m-ZrO2, nearest-neighbor Nb(Zr)–Cl(O) pair, defect charge 0, spin quantum number 1, O lattice site coordinated to 3 Zr, ⟨d⟩ = 2.09 Å, point symmetry approx. C1
functional: r2SCAN on HSE06 geometries
net spin on all the Cl atoms: 0.05 electrons
net spin on all the Nb atoms: 1.37 electrons
net spin on all the O atoms: 0.40 electrons
net spin on all the Zr atoms: 0.17 electrons